Simulation summary

DFT-PBEsol gives β-Si3N4 (P63/m, No. 176) a harmonic average of the effective mass of holes over crystal directions of 1.013 m0.
DFT-PBE gives RuFeNiAl (F-43m, No. 216) (uniaxial [111] strain of +1.6%) an a-axis lattice constant of 5.898 Å, a mass per unit volume of 7.857 g/cc, an average nearest-neighbor distance ⟨d_NN⟩ of 2.541 Å, a smallest first-neighbour distance of aluminum of 2.539 Å, a maximum first-shell bond length around aluminum of 2.596 Å and a mean lateral strain ε_lat of -0.376 %.
GFN1-xTB (tight binding) gives SnSi6C7 (R3m, No. 160) (-2.25% strain along [0001], no Poisson relaxation) a calculated E_gap of 2.01 eV.
PBE+D3(BJ) gives WSTe (R3m, No. 160) (at p = 4 GPa) a lowest optical phonon frequency at Γ (imaginary shown as negative) of 156.9 cm^-1, an average ε_∞ of 16.33 and a polarization-averaged long-wavelength refractive index of 4.041.
DFT-PBEsol gives Li5MoNAs2 (P4/mmm) a volume of 13.2 Å^3/atom.
MACE-MPA-0 (machine-learned potential) predicts that CuGaOSe (P3m1) (remark: without LO-TO splitting) has a highest optical phonon frequency at Γ of 304 cm^-1.
DFT (r2SCAN) gives IrPtNi2Si4 (Pm, No. 6) an a-axis lattice constant of 5.288 Å, a lattice parameter b of 3.481 Å, a lattice parameter c of 5.834 Å, a mass per unit volume of 9.542 g/cc, an average nearest-neighbor distance ⟨d_NN⟩ of 2.349 Å and an angle β between the conventional lattice vectors a and c of 90.28 °.
rev-vdW-DF2 predicts that W2Ti2SeSTe6 (Pm) (+1.5% biaxial strain in the (001) plane) has a volume of 25.3 Å^3/atom.
DFT-PBE gives Si2N2O (Cmc21, No. 36) (at p = 5 GPa) a calculated min. direct gap of 5.264 eV.
DFT-PBE gives TiSi (Cmmm, No. 65) (Cmmm symmetry prior to relaxation) an average DOS within approximately ±0.2 eV of the Fermi level of 0.548 states/eV per atom.
PBEsol+D4 predicts that InGa2As3 (P3m1, No. 156) has a calculated E_gap of 0.00 eV.
PBE+D3(BJ) gives ZrReSe4 (P-6m2, No. 187) (uniaxial [11-20] strain of +1.6%) a calculated E_gap of 0.00 eV.